Calculated properties

We ran rev-vdW-DF2 on Ru(PF2)2(PF3)2 adsorbed on the Ru (0001) facet and found that its net QTAIM charge on the adsorbate is -0.44 e, its work-function difference between the surface with and without the adsorbate, one adsorbate per 1.59 nm² is 0.41 eV and its wavenumber of the stiffest harmonic adsorbate mode is 866 cm^-1.
We ran HSE06 + Boltzmann transport with a constant mean free path on NiTiGe in Pnma (geometry optimized at the r²SCAN level, axis convention b < a < c) (remark: the same calculation in r2SCAN missed its lab check; its Fermi surface is small, so slight doping could change this greatly; so anisotropic that a polycrystal's value can lie far from the mean) and found that its 295 K ordinary Hall coeff. (low field, B along a, − for electrons, + for holes) is -243 ×10⁻¹⁰ m³/C, its weak-field ordinary Hall coefficient at 295 K with the magnetic field along the b axis is 75.0 ×10⁻¹⁰ m³/C, its ordinary Hall coefficient R0 in the low-field limit (T = 295 K, H ∥ c, negative for electrons) is 87.3 ×10⁻¹⁰ m³/C and its low-field ordinary Hall constant at 295 K, averaged over field directions (positive if hole-like) is -27.0 ×10⁻¹⁰ m³/C.
We ran HSE06 (relaxed in HSE06) + transition-state theory with r2SCAN prefactors on interstitial H in a non-crystalline In-Ga-Zn mixed oxide (In:Ga:Zn = 2:1:2 by moles of metal) (S3 (161-atom structural model)) (remark: a learned potential made the glass; the activation energy is too high, to judge by measurements) and found that its diffusion activation energy of the defect (charge state +1, 100–400 °C) is 0.96 eV and its base-10 logarithm of the diffusivity prefactor D0 in cm²/s in the +1 charge state, 100–400 °C is -2.4.
When an In atom (neighbours O at 2.07, 2.12, 2.14 and 2.16 Å; nearest metal Zn at 2.96 Å; 2.42 Å from the defect) at an O vacancy (charge +1; the missing O was bonded to 1 In, 1 Ga and 2 Zn; nearest metals Ga at 1.7 Å, In at 2.4 Å, Zn at 2.4 Å, Zn at 2.9 Å and Zn at 3.4 Å) in a-InGaZnO4 (cooling rate 270 K/ps) is calculated with r²SCAN (remark: a learned potential made the glass; the structure isn't a minimum in HSE06; this form is never the stable one in HSE06), the s-orbital spin population in the atom's PAW sphere is 0.010 electrons, the p-projected spin density integrated over the atomic PAW sphere is 0.012 electrons and the on-site d spin population (PAW sphere) is 0.007 electrons.
We ran PBE0-D3(BJ) on r2SCAN+rVV10 geometries on the reaction Si-O + HF → Si-F + H-O of one molecule with one Si-O bond in amorphous fluorinated silicon oxide (SiOF) with 7 at.% fluorine (simulation cell Si36F8O68) (for one 1.63 Å Si–O bond selected for low product energy, attacked Si coordinated by 4 O, leaving O by 2 Si, Si–O–Si angle 123°) (remark: the glass is a bond-switching model) and found that its calculated supercell bandgap at the Γ point prior to insertion of the molecule is 8.41 eV, its calculated zone-center band gap of the supercell with the intact molecule next to the reaction site is 8.37 eV, its calculated zone-center band gap of the transition-state supercell is 8.38 eV and its calculated zone-center band gap of the reacted supercell is 8.36 eV.
We ran HSE06 on a Ni interstitial defect in rutile TiO2 in P42/mnm (remark: a lower state may be missing; less sure for a partly filled d or f shell; the host's gap is unsure; this method missed its lab check) and found that its trap level Et − Ev (+4/+3) is 0.82 eV, its trap depth Ec − Et (+4/+3) is 2.58 eV, its trap level Et − Ev (+3/+2) is 1.45 eV and its trap depth Ec − Et (+3/+2) is 1.96 eV.
We ran PBEsol on a Li-for-Be substitution in wurtzite BeO in P63mc (defect charge of -1) and found that its nearest-neighbor Li–O distance (3 O atoms) is 1.79 angstrom, its force constant k of the Li–O stretch (3 nearest O atoms) is 5.3 eV/Å², its separation between lithium and its 4th closest neighboring oxygen atom is 1.82 angstrom and its k_stretch(Li–O) for the 4th nearest O is 4.5 eV/Å².
When the initial uptake of MoCl5 after the inhibitor bis(dimethylamino)dimethylsilane (100 Pa; a layer with a one-molecule gap in each cell wherever it stays) on bare Mo(110) versus amorphous Si3N4 with 4.3 NH2 and 4.3 NH per nm² (precursor pressure at the surface 10 Pa) is calculated with transition-state theory on rev-vdW-DF2//r2SCAN+rVV10 (no better than guessing on published processes) (remark: this method missed its lab check on sticking probabilities; first steps on ideal surfaces, not a film's selectivity; one patch of a glass that a learned potential made; the limits are for a further step that takes 1 s or no time; the slab has a lower form; this approach missed its lab check on selectivity; uptake on Mo(110) is rough; uptake on Si3N4 may be too high), the lower estimate of log10 of the relative uptake rate, Mo(110) vs. Si3N4, at T = 550 °C is 0.4 and the upper limit of log10(R_Mo(110)/R_Si3N4) for uptake at 550 °C is 1.4.
When OH⁻ attack on a Si(OH)3-OSi(OH)3 cluster representing SiO2 with Si–O bond rupture in aqueous medium (extra explicit waters: 6, etchant: 1 M, mechanism: associative, path: alternative to the lowest found) is calculated with r2SCAN-D4/SMD//B3LYP-D4 (remark: this method missed its lab check), the Gibbs free energy barrier at 25 °C (largest rise from the reactants or any preceding minimum) is 61.3 kJ mol⁻¹.
When the gas-phase reaction Ni(dmap)2 → Ni(dmap) + dmap (dmap: 1-dimethylamino-2-propoxo) is calculated with PBE0-D3(BJ) (remark: a ground state's spin is unsure), the Ni-O bond length to the leaving ligand in the reactant is 1.834 angstrom, the Ni-N bond length to the leaving ligand in the reactant is 1.952 angstrom, the Wiberg-Mayer bond order to the leaving group (total) is 0.80, the q_Bader(leaving ligand) in the reactant is -0.50 e and the electronic dissociation energy to unrelaxed fragments is 480 kJ mol⁻¹.
When a free-standing (101) film of 8 cation layers cut from polar orthorhombic (Pca21) ZrO2 (polar axis c, with 1 × (O replaced by 2 F) on each face per 37 Å² cell, faces named by its polarization as cut) is calculated with r2SCAN+rVV10 (remark: not checked against measurements; the film left that phase as it relaxed, and what it became depends on the search), the out-of-plane distance between metal-ion layers 7 and 8, numbered from the positively poled face is 1.499 angstrom.
When a Zn-for-Ga substitution in GaN (M_tot = 1 μ_B at q = 0, M_tot = 0 μ_B at q = -1) is calculated with DD-r2SCAN (remark: such values missed their lab check), the Eem for electron capture at q = 0 (vertical, if radiative) is 2.48 eV and the vertical absorption energy for exciting a valence band electron to the defect at charge 0 is 1.21 eV.